First-principles data

When Rb2Mg3Cl8 [C2/m] is calculated with r²SCAN+rVV10, the electron effective mass is 0.46 m_0.
When monoclinic NbO(PO4) [P21/c] is calculated with r2SCAN, the electron effective mass is 1.20 m_0.
When orthorhombic Ba2TeSe [Pmmn, #59] is calculated with r²SCAN+rVV10, the electron effective mass is 0.41 m_0.
We ran r²SCAN+rVV10 on monoclinic K3LaNd2Te6 [C2/m, #12] and found that its electron effective mass is 0.52 m_0.
We ran r²SCAN+rVV10 on Rb5PtO2Se [P4/mmm] and found that its electron effective mass is 40.00 m_0.
We ran r²SCAN+rVV10 on orthorhombic CsCdNpTe3 [Cmcm, #63] and found that its electron effective mass is 2.60 m_0.
When orthorhombic ThS3 [Cmcm, #63] is calculated with r²SCAN+rVV10, the electron effective mass is 0.84 m_0.
We ran r2SCAN on CaAgF6 [C2/m] and found that its electron effective mass is 2.00 m_0.
We ran r²SCAN+rVV10 on triclinic C8H8HoNO9 [P-1, #2] and found that its electron effective mass is 17.00 m_0.
We ran r2SCAN on orthorhombic ZnInON [Pmc21, #26] and found that its electron effective mass is 0.10 m_0.
When monoclinic Li3PaSn2S6 [C2/m, #12] is calculated with r2SCAN, the electron effective mass is 33.00 m_0.
When tetragonal CaSnTe2 [P4/mmm, #123] is calculated with r²SCAN+rVV10, the electron effective mass is 0.16 m_0.
When CsKB2Br8 [P-3] is calculated with r²SCAN+rVV10, the electron effective mass is 1.70 m_0.
We ran r²SCAN+rVV10 on orthorhombic AuPSe [Pca21, #29] and found that its electron effective mass is 0.33 m_0.
We ran r²SCAN+rVV10 on monoclinic K3Bi2TiTe6 [C2/m, #12] and found that its electron effective mass is 1.10 m_0.
We ran r²SCAN+U on tetragonal GeMoO4 [I41md, #109] and found that its electron effective mass is 0.93 m_0.
When orthorhombic LiI·H2O [Pmma, #51] is calculated with r²SCAN+rVV10, the electron effective mass is 0.47 m_0.
When CsTl2BS3 [P21/m] is calculated with r²SCAN+rVV10, the electron effective mass is 0.61 m_0.
When monoclinic AgPdF4 [P21/c, #14] is calculated with r2SCAN, the electron effective mass is 2.30 m_0.
We ran r2SCAN on Y3ScS6 [R-3] and found that its electron effective mass is 2.30 m_0.
When triclinic Ca2InS4 [P-1, #2] is calculated with r2SCAN, the electron effective mass is 1.40 m_0.
We ran r²SCAN+rVV10 on rhombohedral K3La3HfS8 [R-3m, #166] and found that its electron effective mass is 0.73 m_0.
We ran r²SCAN+rVV10 on rhombohedral zinc thiogallate [R-3m, #166] and found that its electron effective mass is 0.23 m_0.
When triclinic C12H8CuIN2 [P-1, #2] is calculated with r²SCAN+rVV10, the electron effective mass is 3.10 m_0.